Ta(CH₃)₃I₂ + Al(CH₃)₃ → Ta(CH₃)₄I + Al(CH₃)₂I (gas-phase ligand exchange) by transition-state theory with Eckart tunneling on r2SCAN-D4//ωB97X-D3(BJ) (remark: not checked against measurements; a lower saddle may exist; overstated, as the saddle lies below the reactants) → log10 of the high-pressure-limit rate constant (cm³ molecule⁻¹ s⁻¹) at 100 °C -15.1, log10 of the high-pressure-limit rate constant (cm³ molecule⁻¹ s⁻¹) at 200 °C -15.1, log10 of the high-pressure-limit rate constant (cm³ molecule⁻¹ s⁻¹) at 300 °C -15.1, log10 of the high-pressure-limit rate constant (cm³ molecule⁻¹ s⁻¹) at 400 °C -15.0
a-InGaO (In:Ga = 1:1), 36 In atoms, undefected host, quenched structure no. 5 by LAK on r2SCAN geometries (remark: such values missed their lab check, which had only other elements; a learned potential made the glass) → all-site mean magnitude of C_Q (e²qQ/h) for ¹¹⁵In 192 MHz, mean absolute ¹¹⁵In quadrupolar coupling constant C_Q over the 20 sites coordinated by 5 O atoms 191 MHz, mean absolute ¹¹⁵In quadrupolar coupling constant C_Q over the 15 sites coordinated by 6 O atoms 190 MHz
O vacancy near the interface of monoclinic ZrO₂ with its (001) face on amorphous SiO₂, 1.8 Å into the monoclinic ZrO₂ layer from interface 2, 3-fold coordinated by Zr by HSE06 (remark: one site in one model; one charge is only metastable; this method missed its lab check; includes rebonding) → unrelaxed (vertical) level for charge -2→-1, measured up from the VBM of monoclinic ZrO₂ 4.49 eV, structural relaxation energy after vertical charging, q = -2 to q = -1 0.83 eV, configuration-coordinate difference ΔQ between the -1 and -2 charge states 6.0 amu^½ Å
formation of surface-bound cyclopentadiene and H* from cyclo[CH₂CH₂CHCHCH]* on RuAl(110) terminated by both aluminum and ruthenium by optB88-vdW//rev-vdW-DF2 (remark: not checked against measurements) → reaction energy with each species adsorbed separately -0.44 eV
O interstitial near the m-HfO₂(001)/a-SiO₂ interface, 0.3 Å into the monoclinic HfO2 from interface 2, bonded to 2 O at charge +2, bonded to 2 Hf + 1 Si at charge -2 by HSE06 (remark: one site in one model) → spin-only total magnetic moment of the supercell, charge state 0 0.00 μB, nearest-neighbour distance of the O atom (O–O), q = 0 1.446 angstrom, partial charge of the oxygen atom from intrinsic atomic orbitals, charge state 0 -0.39 e
alpha-quartz SiO2 (space group P3221), Hf on Si's site next to N on O's site, charge +2, spin 1/2, about C1 symmetry, nucleus: Si with 3 O at 1.58 to 1.70 Å and 1 N at 1.80 Å, 1.8 Å from the atom with the most spin by r2SCAN on HSE06 geometries → atomic spin population (Voronoi partitioning) 0.007 electrons
Y-O bond-breaking step in wet etching of Y₂O₃ (modeled by the YCl₂(H₂O)-OY(OH)₂(H₂O) cluster) by liquid water, model with 3 extra explicit waters, bond hydrolysis in pure water by LC-ωPBE-D3(BJ)/SMD//B3LYP-D4 (remark: this method missed its lab check; includes the metal's uptake of water; the metal may hold too few waters; forms with a further bridge, which can be much lower, were left out) → ΔG of the reactant complex vs. separated reactants (25 °C) -101.4 kJ/mol
hydroxylated bixbyite Y₂O₃(111) surface with 3.1 bridging OH groups per nm², surface O atom (bonded to H and 3 Y; 0.3 Å below the adsorbate-free surface's top heavy atom) beside reacted SiMe3Cl (split into C3H9Si (on O) and Cl (on Y)), θ = 0.52 nm⁻² by PBEsol ΔSCF on r2SCAN+rVV10 geometries (remark: its lab check passed, but had no case like this; other products may be lower) → O 1s core-level binding energy (CLBE, from the surface's pre-adsorption vacuum level, aligned to one measured peak) 535.97 eV, ΔBE(O 1s) vs. the substrate peak 2.82 eV
Ni₂Si (space group Pnma, No. 62), tungsten diffusion by exchange with a vacancy, substitutional on the Ni site, paired with a Ni vacancy, b < a < c setting by r²SCAN (remark: not checked against measurements; activation energies built on it missed their lab check) → diffusion barrier along [010] 1.85 eV, E_m (3D), upper bound 2.51 eV, energy of the highest solute–vacancy exchange transition state above the lowest-energy solute–vacancy pair 1.75 eV
aqueous cleavage of the Al-O bond of [Al(OH)3-OSi(OH)3]⁻ (a cluster model of a silicate of Al) by H2O2 (keeping its O-O bond), 3 additional explicit water molecules, 1 M etchant, pathway in which the metal first binds the incoming group by ωB97M-V/SMD//B3LYP-D4 (remark: this method missed its lab check; includes the metal's uptake of water; the metal may hold too few waters; forms with a further bridge, which can be much lower, were left out) → Gibbs free energy difference ΔG at 25 °C of transition state 1 (Al-O formation accompanied by H transfer) with respect to the sum of the isolated reactants 53.1 kJ/mol
aqueous conversion of [WO(C2H4NO2)(OH)2(H2O)] (distorted octahedral, doublet, ligand bound by 1 amine N and 1 carboxyl O) to [WO(C2H4NO2)(OH)2] (square pyramidal, doublet, ligand bound by 1 amine N and 1 carboxyl O), balanced by liquid water; ligand, in any protonation state: glycinate by ωB97M-V/SMD//B3LYP-D4 with no outer waters (remark: not checked against measurements) → Gibbs energy change under standard-state conditions at 25 °C -3.7 kJ/mol
4H-SiC, boron–phosphorus defect pair (B_C–P_Si), 4H polytype, charge +1, spin 1/2, on the quasi-cubic site of C and the quasi-cubic site of Si, about C1 symmetry, nucleus: B with 1 P at 1.87 Å and 3 Si at 1.95 to 2.02 Å, part of the defect and with the most spin by HSE06 (remark: in a test radical the isotropic part was over 25% off the all-electron value) → A(¹¹B) principal value (smallest in magnitude) -10.9 MHz, ¹¹B principal hyperfine component A_2 (intermediate in magnitude) -11.3 MHz, largest-magnitude principal value of the ¹¹B hyperfine tensor 55.2 MHz, core-polarization contribution to the ¹¹B isotropic hyperfine coupling constant -29.1 MHz